DFT results

PBEsol gives In4GaN5 [I-4] a cell volume per atom of 15 Å³/atom.